Computed values

[DFT-LDA] RbLaO2 (R-3m, No. 166): lowest optical phonon at the zone centre (negative if imaginary) = 65.76 cm⁻¹, mean electronic relative permittivity = 3.875, long-wavelength refractive index (mean over directions) = 1.968, birefringence (extraordinary less ordinary index) = -0.163
[r2SCAN+D3(BJ)] GeC (P63/mmc, No. 194), 1.5 GPa (remark: doubtful): lowest optical phonon at the zone centre (negative if imaginary) = 50.92 cm⁻¹
[SevenNet-l3i5 (machine-learned potential)] NaLiBi2O6 (R3, No. 146): lowest optical phonon at the zone centre (negative if imaginary) = 83.20 cm⁻¹
[PET-OMat-S (machine-learned potential)] Pt4Ni2Ge3 (Amm2, No. 38): lowest optical phonon at the zone centre (negative if imaginary) = 58.43 cm⁻¹
[GGA-PBE] NiAs-type MoN, -4.5% axial strain along [1-100] at fixed cross-section: lowest optical phonon at the zone centre (negative if imaginary) = 151.7 cm⁻¹
[PET-OMat-S (machine-learned potential)] IrCo2NiPt4 (P4/mmm, No. 123): lowest optical phonon at the zone centre (negative if imaginary) = 66.22 cm⁻¹
[PET-MAD-S 1.6 (machine-learned potential)] InBN2 (P-4m2, No. 115), uniaxially strained by +1.5% along [110]: lowest optical phonon at the zone centre (negative if imaginary) = 241.9 cm⁻¹
[MACE-MPA-0 (machine-learned potential)] Sr2ZrHfO6 (I4/m, No. 87): lowest optical phonon at the zone centre (negative if imaginary) = -84.93 cm⁻¹
[GGA-PBE] MgCdS2 (R-3m, No. 166), (0001) plane strained biaxially by +1.5%: lowest optical phonon at the zone centre (negative if imaginary) = 101.7 cm⁻¹, mean electronic relative permittivity = 6.928, long-wavelength refractive index (mean over directions) = 2.632
[PET-OMat-S (machine-learned potential)] Zr4Al2CN (P-3m1, No. 164): lowest optical phonon at the zone centre (negative if imaginary) = 67.04 cm⁻¹
[CHGNet 0.3.0 (machine-learned potential)] MnP-type NiSi, uniaxially strained by +1.2% along [001] (remark: doubtful: it relaxed to a cell whose proportions differ from the given one's by over 8%): lowest optical phonon at the zone centre (negative if imaginary) = 88.06 cm⁻¹
[CHGNet 0.3.0 (machine-learned potential)] KRbMn2O3 (R-3m, No. 166) (remark: not the ground state): lowest optical phonon at the zone centre (negative if imaginary) = -163.5 cm⁻¹
[MACE-MPA-0 (machine-learned potential)] CoCuPt (P63/mmc, No. 194): lowest optical phonon at the zone centre (negative if imaginary) = -53.99 cm⁻¹
[PET-OMat-S (machine-learned potential)] Al2SbAs (R3m, No. 160), (0001) plane strained biaxially by -2.4%: lowest optical phonon at the zone centre (negative if imaginary) = 57.10 cm⁻¹
[PET-MAD-S 1.6 (machine-learned potential)] WO3 (P4/nmm), -0.8% biaxial strain in the (001) plane: lowest optical phonon at the zone centre (negative if imaginary) = -102.4 cm⁻¹
[GGA-PBE] beta-Si3N4, uniaxially strained by +2.25% along [0001]: lowest optical phonon at the zone centre (negative if imaginary) = 172.1 cm⁻¹
[GGA-PBEsol] NaTlSb2Se4 (C2/m, No. 12), uniaxially strained by +1% along [001]: lowest optical phonon at the zone centre (negative if imaginary) = 46.90 cm⁻¹
[GGA-PBE] HfNI, nanosheet, in-plane εxx = εyy = +2%: lowest optical phonon at the zone centre (negative if imaginary) = 60.14 cm⁻¹
[CHGNet 0.3.0 (machine-learned potential)] cubic PbTiO3, 2.5 GPa: lowest optical phonon at the zone centre (negative if imaginary) = -197.3 cm⁻¹
[GGA-PBE] CdGeNSb (P3m1, No. 156): lowest optical phonon at the zone centre (negative if imaginary) = 57.46 cm⁻¹
[MACE-MPA-0 (machine-learned potential)] SnGeSSe (R3m, No. 160): lowest optical phonon at the zone centre (negative if imaginary) = 64.82 cm⁻¹
[r2SCAN meta-GGA] In2O (Pn-3m, No. 224): lowest optical phonon at the zone centre (negative if imaginary) = -85.50 cm⁻¹
[r2SCAN meta-GGA] MnZn3 (Pm-3m) (remark: not the ground state; doubtful): lowest optical phonon at the zone centre (negative if imaginary) = 144.7 cm⁻¹
[GGA-PBE] LiIrAl2 (Fm-3m, No. 225): lowest optical phonon at the zone centre (negative if imaginary) = 201.1 cm⁻¹